Simulation summary

| crystal | system | method | remark | TS energy vs. gas-phase reactant [eV] |
|---|---|---|---|---|
| reaction HI* → H* + I* on Ru(0001) precovered with 1.3 dmpd per nm² | 1.59 nm² cell, dmpd: 2,4-dimethylpentadienyl | r2SCAN+rVV10//rev-vdW-DF2 | the same calculation in rev-vdW-DF2 missed its lab check on clean surfaces' barriers; any barrier to entering the layer is left out; the saddle is mainly another motion than the bond's breaking | -0.61 |